Computed values

When InW3Te3 [P63/m] is calculated with r2SCAN+rVV10, the mean atomic volume is 25.6 A^3/atom.